DFT results

With PBE+D3(BJ), we obtain for the point defect Br_Se (site 1 of 2) in Mo2SSe2Te [P3m1, #156] (substituted fraction x = 1/8) (remark: doubtful) a total spin magnetic moment of the cell of 0.102 μB and a largest local spin magnetic moment μ_spin of 0.028 μB.